Calculated properties

Bi4InSe7 [P-3m1], start: PBEsol | G0W0@PBEsol | quasiparticle weight Z at the Fermi level by G0W0 from PBEsol 0.718 | narrowing of the bands at the Fermi level by G0W0 from PBEsol -19 % | occupied bandwidth by G0W0 from PBEsol 6.49 eV
Ge2SbTe4 [C2/m], start: PBEsol | G0W0@PBEsol | quasiparticle weight Z at the Fermi level by G0W0 from PBEsol 0.707 | narrowing of the bands at the Fermi level by G0W0 from PBEsol -10 % | occupied bandwidth by G0W0 from PBEsol 5.28 eV
SrCdBi2 [I4/mmm], start: PBEsol | G0W0@PBEsol | quasiparticle weight Z at the Fermi level by G0W0 from PBEsol 0.719 | narrowing of the bands at the Fermi level by G0W0 from PBEsol -13 % | occupied bandwidth by G0W0 from PBEsol 5.30 eV
KSrN4 [C2/m], start: PBEsol | G0W0@PBEsol | quasiparticle weight Z at the Fermi level by G0W0 from PBEsol 0.533 | narrowing of the bands at the Fermi level by G0W0 from PBEsol 10 % | occupied bandwidth by G0W0 from PBEsol 1.68 eV
Tl5Cd2Te5 [C2/m], start: PBEsol | G0W0@PBEsol | quasiparticle weight Z at the Fermi level by G0W0 from PBEsol 0.693 | narrowing of the bands at the Fermi level by G0W0 from PBEsol -9 % | occupied bandwidth by G0W0 from PBEsol 6.65 eV
Li4Ba3Bi4 [Immm], start: PBEsol | G0W0@PBEsol | quasiparticle weight Z at the Fermi level by G0W0 from PBEsol 0.687 | narrowing of the bands at the Fermi level by G0W0 from PBEsol -18 % | occupied bandwidth by G0W0 from PBEsol 3.43 eV
TiNbB2 [Amm2], start: PBEsol | G0W0@PBEsol | quasiparticle weight Z at the Fermi level by G0W0 from PBEsol 0.7 | narrowing of the bands at the Fermi level by G0W0 from PBEsol -9 % | occupied bandwidth by G0W0 from PBEsol 11.49 eV